Calculated properties

[LDA] K2NaLiZn2Te4 in C222 (remark: doubtful: it includes the strain energy of another functional's geometry): E_mix (ref. KLiZnTe₂ and KNaZnTe₂, both I-4m2) = -1.119 meV/atom